Calculations on RbGaH in R-3m, no. 166 (with the lattice vectors of KGaH) with DFT (LDA) yield a density of electronic states g(E) within roughly 0.2 eV on either side of the Fermi level of 0.049 states/eV per atom. With DFT-PBEsol, we obtain for Sc2HfIr2 in P-3m1, no. 164 a density of electronic states g(E) within roughly 0.2 eV on either side of the Fermi level of 0.588 states/eV per atom, a G_Hill of 57.17 GPa, an E_VRH of 151.6 GPa, a C11 of 227.5 GPa, a C12 of 111.3 GPa and a C13 of 113.0 GPa. With WC, we obtain for Pt5Al3 in Cmmm, no. 65 a density of electronic states g(E) within roughly 0.2 eV on either side of the Fermi level of 0.315 states/eV per atom. With vdW-DF-cx, we obtain for HfPd3 in Pm-3m, no. 221 a density of electronic states g(E) within roughly 0.2 eV on either side of the Fermi level of 0.340 states/eV per atom and an avg. Fermi velocity vF of 2.552 10⁵ m/s. Calculations on Fe5Co in Cmmm, no. 65 with rev-vdW-DF2 yield a density of electronic states g(E) within roughly 0.2 eV on either side of the Fermi level of 0.704 states/eV per atom, a spin polarization P close to the Fermi level of 19.26 % and a maximum spin magnetic moment on a single atom of 2.501 Bohr magnetons. Calculations on ordered HfGa0.5Al0.5 in Fm-3m, no. 225 with AM05+SOC yield a density of electronic states g(E) within roughly 0.2 eV on either side of the Fermi level of 1.102 states/eV per atom. With DFT (LDA), we obtain for Ta3N2 in R-3c, no. 167 a density of electronic states g(E) within roughly 0.2 eV on either side of the Fermi level of 0.449 states/eV per atom. Calculations on BaY2Se3 in P-3m1, no. 164 with DFT-PBEsol yield a density of electronic states g(E) within roughly 0.2 eV on either side of the Fermi level of 0.413 states/eV per atom, a G_Hill of 34.45 GPa, an E_VRH of 88.36 GPa, a C11 of 108.5 GPa, a C12 of 34.32 GPa and a C13 of 56.14 GPa. Calculations on ScAg5 in P-62m, no. 189 with DFT (LDA) yield a density of electronic states g(E) within roughly 0.2 eV on either side of the Fermi level of 0.503 states/eV per atom. With DFT-PBEsol, we obtain for NiCu2Al in I4/mmm, no. 139 a density of electronic states g(E) within roughly 0.2 eV on either side of the Fermi level of 0.420 states/eV per atom, an avg. Fermi velocity vF of 7.048 10⁵ m/s, a G_Hill of 56.93 GPa, an E_VRH of 153.5 GPa, a C11 of 200.3 GPa and a C12 of 166.8 GPa. Calculations on Cu2CdGeSeTe3 in Cm, no. 8 ((001) in-plane biaxial strain of -1.5%) with DFT-PBEsol yield a density of electronic states g(E) within roughly 0.2 eV on either side of the Fermi level of 0.059 states/eV per atom, an E_strain of 2.394 meV/atom and a mean in-plane normal stress in the tension-positive convention of -0.976 GPa. With LDA+SOC, we obtain for In2HfN3 in P-3m1, no. 164 a density of electronic states g(E) within roughly 0.2 eV on either side of the Fermi level of 0.303 states/eV per atom.